First-principles data

* SrCaMgSbP in Cmc21: r2SCAN with spin–orbit coupling SOC-induced valence-band spin splitting 27 meV, linear spin-splitting coefficient for holes 0.68 eV Å, CB spin splitting 0.00 meV
* trigonal NaAgCeCl6 in P-31c: r2SCAN with spin–orbit coupling SOC-induced valence-band spin splitting 0.00 meV, linear spin-splitting coefficient for holes 0.00 eV Å, CB spin splitting 0.00 meV, spin-splitting coefficient αCB 0.00 eV Å
* hexagonal Na3Ba3Bi2As in P-62m: r2SCAN with spin–orbit coupling SOC-induced valence-band spin splitting 0.00 meV, CB spin splitting 0.00 meV
* K3AsSe3 in P213: r2SCAN with spin–orbit coupling SOC-induced valence-band spin splitting 30 meV, CB spin splitting 13 meV
* monoclinic K3Na2GaBr6 in C2/m: r2SCAN with spin–orbit coupling SOC-induced valence-band spin splitting 0.00 meV, linear spin-splitting coefficient for holes 0.00 eV Å, CB spin splitting 0.00 meV, spin-splitting coefficient αCB 0.00 eV Å
* orthorhombic SrLaON in Pbcm: r2SCAN with spin–orbit coupling SOC-induced valence-band spin splitting 0.00 meV, linear spin-splitting coefficient for holes 0.00 eV Å, CB spin splitting 0.00 meV, spin-splitting coefficient αCB 0.00 eV Å
* monoclinic Sr6As2PN in P2_1/c: r2SCAN with spin–orbit coupling SOC-induced valence-band spin splitting 0.00 meV, linear spin-splitting coefficient for holes 0.00 eV Å, CB spin splitting 0.00 meV, spin-splitting coefficient αCB 0.00 eV Å
* bismuthinite (Bi2S3): r2SCAN with spin–orbit coupling SOC-induced valence-band spin splitting 0.00 meV, linear spin-splitting coefficient for holes 0.00 eV Å, CB spin splitting 0.00 meV, spin-splitting coefficient αCB 0.00 eV Å
* monoclinic SrAgScTe3 in P2_1/m: r2SCAN with spin–orbit coupling SOC-induced valence-band spin splitting 0.00 meV, linear spin-splitting coefficient for holes 0.00 eV Å, CB spin splitting 0.00 meV, spin-splitting coefficient αCB 0.00 eV Å
* Rb3OF in C2/c: r2SCAN with spin–orbit coupling SOC-induced valence-band spin splitting 0.00 meV, linear spin-splitting coefficient for holes 0.00 eV Å, CB spin splitting 0.00 meV, spin-splitting coefficient αCB 0.00 eV Å
* monoclinic Ca2Bi10O17 in Cm: r2SCAN with spin–orbit coupling SOC-induced valence-band spin splitting 4 meV, CB spin splitting 20 meV, spin-splitting coefficient αCB 0.29 eV Å
* Sn4Se3S in Pm: r2SCAN with spin–orbit coupling SOC-induced valence-band spin splitting 15 meV, CB spin splitting 15 meV